Computed values

## InGaZnO4 (amorphous, low density, 4.75 g/cm³), Zn atom (bonded to 4 O at 1.87 to 2.42 Å), defect-free, quenched sample 7
r2SCAN with semicore states results
remark: such values missed their lab check; a learned potential made the glass
⁶⁷Zn quadrupolar coupling constant C_Q: 50.5 MHz

## aqueous reaction with reactants CH3C(O)OOH and Si(OH)3(SnH3) and products CH3COOH and Si(OH)3(OSnH3), undissociated molecules at 1 mol/L in pure water, no explicit solvent
DLPNO-CCSD(T)/CBS//B3LYP-D4 plus ωB97M-V/SMD solvation results
remark: checked against only a few measurements
Gibbs free energy of reaction at 25 °C: -483.3 kJ mol⁻¹

## the reaction Ni(CH2CHCH)(Cp)* → Ni(Cp)* + CH2CHCH* on Ni/Si-terminated NiSi(111)
harmonic transition-state theory on RPBE//rev-vdW-DF2 results
200 °C forward rate constant, log10(k/s⁻¹): 9.9
300 °C forward rate constant, log10(k/s⁻¹): 10.4
400 °C forward rate constant, log10(k/s⁻¹): 10.8
lg(k_rev/s⁻¹) at 300 °C, site-normalised, unit coverages: 2.1

## *C2H2 → *CHC + *H over Co(0001)
harmonic transition-state theory on RPBE//rev-vdW-DF2 results
200 °C forward rate constant, log10(k/s⁻¹): 3.3
300 °C forward rate constant, log10(k/s⁻¹): 5.2
400 °C forward rate constant, log10(k/s⁻¹): 6.4
lg(k_rev/s⁻¹) at 300 °C, site-normalised, unit coverages: 7.2
log10 of the fraction of gas-phase collisions with the surface that lead to reaction at 300 °C: 0.0

## gas-phase electron-impact dissociative ionization e + Sc(OH)2 → Sc(OH)⁺ + OH + 2e
ωB97M-V//ωB97X-D3(BJ) results
remark: not checked against measurements; unsure, as CCSD(T) disagrees
thermochemical onset at 0 K: 11.22 eV

## O2 coadsorbed with acac on Rh(111) (acac preadsorbed at 1.3 nm⁻²), 1.57 nm² cell, acac: acetylacetonate
RPBE//rev-vdW-DF2 results
remark: the same calculation in rev-vdW-DF2 missed its lab check on clean surfaces
adsorption energy (negative values indicate binding): -0.94 eV

## gaseous InCl2(AsH3), name: (arsine)dichloroindium
ωB97X-D3(BJ) results
distance from central In to ligand Cl: 2.370 angstrom
In–As separation: 2.792 angstrom
minimum bond angle θ(As–In–Cl): 88 degrees
widest As–In–Cl angle: 89 degrees
angle Cl-In-Cl: 114 degrees

## the gas-phase dissociative ionization e⁻ + CHClI → CClI⁺ + H + 2 e⁻
CCSD(T)//ωB97X-D3(BJ) results
remark: not checked against measurements
thermochemical onset at 0 K: 12.32 eV

## gas-phase reaction TaEtCl4 → TaHCl4 + C2H4
transition-state theory on ωB97M(2)//PBE0-D3(BJ) results
remark: not checked against measurements; the saddle lies below the separated products
log10(k∞/s⁻¹) at 200 °C: 1.0
log10(k∞/s⁻¹) at 300 °C: 3.1
log10(k∞/s⁻¹) at 400 °C: 4.5

## amorphous indium-gallium oxide (3:1 In:Ga), O atom (bonded to 1 In and 2 Ga; 2.99 Å from the defect) at an O vacancy (charge 0; the missing O was bonded to 4 In; nearest metals In at 1.8 Å, In at 2.2 Å, In at 2.3 Å, In at 2.4 Å and Ga at 3.6 Å)
LAK on r2SCAN geometries results
remark: such values missed their lab check; a learned potential made the glass
¹⁷O C_Q: 5.73 MHz

## gas-phase dissociation tfac → CH3C(O)CHCO + CF3, parent molecule: the neutral radical of the trifluoroacetylacetonato ligand
B2GP-PLYP-D3(BJ)//ωB97X-D3(BJ) results
remark: not checked against measurements
BDE at 0 K: 0.98 eV

## reaction Al(N(CH3)2)* + H* → Al* + HN(CH3)2* on Al-terminated γ-TiAl(110)
RPBE//rev-vdW-DF2 results
remark: this method puts whole depositions too far uphill
ΔrE for separately adsorbed species: 0.60 eV

## Ta (Im-3m), under a constant hydrostatic tension of 2 GPa, in tension along [100], other stresses relaxed, stress and strain counted from the hydrostatic state
r2SCAN results
strain perpendicular to both the pulling direction and [010] at 1% axial extension: -0.4 %
strain perpendicular to both the pulling direction and [010] at 2.5% axial extension: -0.9 %
strain perpendicular to both the pulling direction and [010] at 5% axial extension: -1.8 %
strain perpendicular to both the pulling direction and [010] at 7.5% axial extension: -2.6 %
strain perpendicular to both the pulling direction and [010] at 10% axial extension: -3.4 %
strain perpendicular to both the pulling direction and [010] at 12.5% axial extension: -4.2 %

## non-polar orthorhombic (Pbcn) HfO2 with Y on 6.25% of the cation sites, compensating vacancies on 1.56% of the O sites and uncompensated vacancies on 3.12% of the O sites, stress-free, one quasi-random Hf30Y2O61 cell
r2SCAN+rVV10 results
remark: not checked against measurements; an electronic state is unsure
energy referenced to the polar Pca21 structure: 93.0 meV per formula unit

## monoclinic P21/c ZrO2 with 3.12% cation-site Zn doping and 1.56% of O sites vacant for charge compensation, clamped to the polar phase's (001) plane at -2% biaxial strain, in its own lowest orientation, one quasi-random Zr31ZnO63 cell
r2SCAN+rVV10 results
density: 5.957 g cm⁻³
effective polar vibrational mode frequency: 365 1/cm

## gaseous dichlorodioxochromium (CrO2Cl2), Cr atom (bonded to 2 O and 2 Cl), isolated molecule
r2SCAN ΔSCF on r2SCAN+rVV10 geometries results
remark: its calibration, in a metal, may not carry over; functionals disagree widely; less sure for a transition metal in a compound
Cr 2p3/2 binding energy (referenced to the vacuum level, calibrated to one measured line): 586.74 eV

## gas-phase dissociative ionization e⁻ + Ta(vinyl)Cl4 → TaCl4⁺ + C2H3 + 2 e⁻
ωB97M-V//ωB97X-D3(BJ) results
remark: not checked against measurements
thermochemical onset at 0 K: 9.90 eV

## gaseous MnH(CO)2⁺, sextet, cation of: dicarbonylhydridomanganese
ωB97X-D3(BJ) results
zero-point energy correction: 0.517 eV
smallest harmonic wavenumber: 39 1/cm
highest harmonic frequency: 2347 1/cm

## gas-phase EI fragmentation CF3CH2CF3 + e⁻ → [CF3CH2]⁺ (rearrangement ion) + CF3 + 2e⁻, parent molecule: 1,1,1,3,3,3-hexafluoropropane
ωB97M-V//ωB97X-D3(BJ) results
thermochemical onset at 0 K: 13.11 eV

## ZB GaN containing 16.7% calcium and 16.7% zirconium (cation basis), stress-free, one quasi-random Ga32Ca8Zr8N48 cell
HSE06 on r2SCAN+rVV10 geometries results
remark: this method missed its lab check
theoretical energy band gap (counting any defect levels): 2.66 eV

## gas-phase EI fragmentation SiBr3I + e⁻ → [SiBr3]⁺ + I + 2e⁻
CCSD(T)//ωB97X-D3(BJ) results
remark: not checked against measurements
thermochemical onset at 0 K: 10.50 eV

## bare GaP(110), reaction Mg (adatom) + Ga (top layer) → Mg (top layer) + Ga (adatom) (an adatom's exchange into the top layer), 1.25 nm² cell
RPBE//r2SCAN+rVV10 results
remark: not checked against measurements
ΔE_rxn: 0.21 eV
reaction energy to the product, at the best site found: -0.36 eV

## aqueous Ge-Si scission with HF2⁻ as the etching species (GeH3-SiH3 cluster for SiGe), 3 further explicit waters, etchant at 1 mol/L, direct path with no adduct
ωB97M-V/SMD//B3LYP-D4 results
remark: this method missed its lab check; ωB97M-V's barriers for Ge and SiGe are far above those from measured etch rates
Gibbs free energy of activation ΔG‡ at 25 °C for the greatest climb from the reactants or any previously reached minimum: 161.9 kJ mol⁻¹
log10 of the pseudo-first-order Eyring rate constant per bond in s⁻¹ at 25 °C and 1 mol/L etchant: -15.6
log10 of the dilute-limit bimolecular TST rate constant per bond in M⁻¹ s⁻¹ at 25 °C: -15.6

## the aqueous cleavage of the Si-N bond of Si(CH3)2(NH2)-NHSiH3 (a cluster model of SiCN) by acid hydrolysis with H3O⁺, 3 further explicit waters, etchant at 1 mol/L, associative path
ωB97M-V/SMD//B3LYP-D4 results
remark: this method missed its lab check; ωB97M-V's Si-N barriers are far below those from measured etch rates
gas-phase electronic contribution to the activation free energy at 25 °C: 45.8 kJ mol⁻¹
contribution of implicit solvation to the free energy of activation at 25 °C: -6.1 kJ mol⁻¹
zero-point energy contribution to the Gibbs free energy of activation at 25 °C: -0.8 kJ mol⁻¹
thermal enthalpy contribution to ΔG‡ at 25 °C: -8.3 kJ mol⁻¹
−TΔ‡S (25 °C): 16.5 kJ mol⁻¹